Na2MgAlF7 (Imma), Cl substituting for F (next to 1 Al), 1 in 28 by vdW-DF-cx (remark: doubtful: it includes the strain energy of another functional's geometry) => substitution energy E_sub 2.50 eV
tetragonal ordered ScAs0.5Sb0.5 (P4/mmm), Se_As, substitution level 1/8 by r2SCAN+rVV10 => substitution energy E_sub -1.07 eV
hexagonal YRu6As4 (P-6m2), Ge_As (9-fold site), substitution level 1/12 by r²SCAN => substitution energy E_sub 0.26 eV
AgHg2AlS4 (I-42m), In substituting for Hg, 1 in 8 by GGA-PBEsol => substitution energy E_sub -0.19 eV
Zn2Sn2PSb3 (C2), Ga substituting for Sn, 1 in 8 by r²SCAN => substitution energy E_sub -0.16 eV
B1 magnesium selenide, P_Mg, substitution level 1/16 by GGA-PBEsol => substitution energy E_sub 4.26 eV
monoclinic In4GaAl3N8 (Pm), Sc_In (site 2 of 4), substitution level 1/8 by SevenNet-0 (machine-learned potential) => substitution energy E_sub -3.50 eV
famatinite Cu3SbS4 (I-42m), Zr_Sb, substitution level 1/4 by rev-vdW-DF2 (remark: doubtful: it includes the strain energy of another functional's geometry) => substitution energy E_sub -3.97 eV
monoclinic ordered Ta0.4Nb0.6Ru (P2/m), Pb_Ta, substitution level 1/6 by r²SCAN => substitution energy E_sub 2.11 eV
orthorhombic InGa3P3Sb (Pmm2), Sn_Sb, substitution level 1/4 by GGA-PBEsol => substitution energy E_sub 0.23 eV
Sn3Ge2Si7 (P3m1), Ga substituting for Sn (site 3 of 3), 1 in 9 by HSE (remark: doubtful: it includes the strain energy of another functional's geometry) => substitution energy E_sub 0.10 eV
Sc10Sb3As3 (P-62m), Ga substituting for As, 1 in 6 by r2SCAN+SOC (remark: doubtful: it includes the strain energy of another functional's geometry) => substitution energy E_sub 1.24 eV
monoclinic Ga8Te4SeS3 (Pm), P_Te (site 4 of 4), substitution level 1/8 by r2SCAN+D3(BJ) => substitution energy E_sub 1.05 eV
monoclinic Pt2Cu3Al4 (P2/m), Zn_Cu (next to 5 Al, 2 Cu and 3 Pt), substitution level 1/12 by HSE => substitution energy E_sub 0.22 eV
rhombohedral Sr2NiGe (R3m), Si_Ge, substitution level 1/7 by BLYP (remark: doubtful: it includes the strain energy of another functional's geometry) => substitution energy E_sub 0.04 eV
tetragonal Ba3VO5 (I4/mcm), La_Ba (10-fold site), substitution level 1/12 by r²SCAN (remark: doubtful) => substitution energy E_sub 0.30 eV